{"formula": "reaction Ru(hfac)* → Ru* + hfac* on Ru(0001)", "case": "hfac: hexafluoroacetylacetonate", "xc": "harmonic transition-state theory on r2SCAN+rVV10//rev-vdW-DF2", "remark": "the same calculation in rev-vdW-DF2 missed its lab check on barriers; an earlier saddle may be higher", "log10 of the forward rate constant in s⁻¹ (200 °C)": 9.6, "log10 of the forward rate constant in s⁻¹ (300 °C)": 10.2, "log10 of the forward rate constant in s⁻¹ (400 °C)": 10.6, "log10 of the backward rate constant in s⁻¹ (300 °C, per site at unit coverages)": 9.2}
{"formula": "MoOF(a) → MoF(a) + O(a) on the Mo(110) surface with a preadsorbed oxygen density of 6.2 atoms/nm²", "case": "lateral cell area: 1.12 nm²", "xc": "harmonic transition-state theory on optB88-vdW//rev-vdW-DF2", "remark": "the same calculation in rev-vdW-DF2 missed its lab check on clean surfaces' barriers; the layer rearranges into a higher form than its reference, and a lower one may exist; may be too fast, as any rise to the separated fragments isn't counted", "log10 of the forward rate constant in s⁻¹ (200 °C)": 5.7, "log10 of the forward rate constant in s⁻¹ (300 °C)": 7.0, "log10 of the forward rate constant in s⁻¹ (400 °C)": 7.9}
{"formula": "decomposition step of surface-bound cyclic C(CHCH)CCHCHCH to cyclic C(CHC)CCHCHCH plus adsorbed H on Rh(211)", "xc": "harmonic transition-state theory on r2SCAN+rVV10//rev-vdW-DF2", "remark": "the same calculation in rev-vdW-DF2 missed its lab check on barriers; the slab's lower magnetic state isn't used", "log10 of the forward rate constant in s⁻¹ (200 °C)": 7.9, "log10 of the forward rate constant in s⁻¹ (300 °C)": 8.8, "log10 of the forward rate constant in s⁻¹ (400 °C)": 9.5, "log10 of the backward rate constant in s⁻¹ (300 °C, per site at unit coverages)": 6.4}